First-principles data

Compound & System & Theory & Remark & Result \\
\hline
amorphous InGaZnO4 with 6.9 OH per nm² & reaction O-Ta(NtBu)(NEt2)2* + H2O → O-Ta(NtBu)(NEt2)(OH)* + HNEt2 (co-reactant's ligand exchange; following O-H* + Ta(NtBu)(NEt2)3 → O-Ta(NtBu)(NEt2)2* + HNEt2; the grafted Ta is bonded to two O of the surface), 1.16 nm² cell & r2SCAN+rVV10 & not checked against measurements; one patch of a glass that a learned potential made; the reference surface relaxed to a lower form & adsorption energy before reaction (negative if bound) -1.01 eV; reaction energy (from the separated reactants to the separated products) -0.17 eV; reaction energy (from the separated reactants to the separated products, at the best site found) -0.41 eV; reaction energy (from the separated reactants to the adsorbed products, before desorption) -0.83 eV; desorption energy of the gaseous product 0.66 eV \\
amorphous SiO2 with 4.1 OH per nm² & reaction MoF6 → MoF5* + F* at a full inhibitor layer of ethanol (bound by EtOH + OH* → C2H5O* + H2O; 3.4 per nm²), less one molecule per cell,, 1.45 nm² cell, gas at 10 Pa & transition-state theory on optB88-vdW//r2SCAN+rVV10 & not checked against measurements; one patch of a glass that a learned potential made; the slab has a lower form; with estimated vibrations & log10 of the rate constant of the reaction from the adsorbed state in s⁻¹ (400 °C) 3.7 \\